Computed values

We ran r2SCAN on AgBiP2O7 in P2_1/c, monoclinic and found that its electrons per atom (filled shells, Ag 4d) is 9.9, its band centre from the valence band top (filled shells, Ag 4d) is -0.96 eV, its electrons per atom (filled shells, Bi 6s) is 1.9, its band centre from the valence band top (filled shells, Bi 6s) is -8.75 eV, its electrons per atom (filled shells, Bi 6p) is 1.2 and its band centre from the valence band top (filled shells, Bi 6p) is -5.46 eV.

When PrRuGe in P4/nmm, tetragonal is calculated with r2SCAN, the electrons per atom (filled shells, Ge 4p) is 2.8 and the band centre from the Fermi level (filled shells, Ge 4p) is -3.01 eV.

We ran r2SCAN on carrollite (CuCo2S4) and found that its electrons per atom (filled shells, Cu 3d) is 9.6, its band centre from the Fermi level (filled shells, Cu 3d) is -2.76 eV, its electrons per atom (filled shells, Co 3d) is 7.6, its band centre from the Fermi level (filled shells, Co 3d) is -1.89 eV, its electrons per atom (filled shells, S 3p) is 4.6 and its band centre from the Fermi level (filled shells, S 3p) is -4.03 eV.

We ran r2SCAN+rVV10 on C15H12N2O2 in Cc and found that its electrons per atom (filled shells, C 2p) is 2.7, its band centre from the valence band top (filled shells, C 2p) is -5.18 eV, its electrons per atom (filled shells, H 1s) is 0.7, its band centre from the valence band top (filled shells, H 1s) is -5.98 eV, its electrons per atom (filled shells, O 2p) is 4.4 and its band centre from the valence band top (filled shells, O 2p) is -5.12 eV.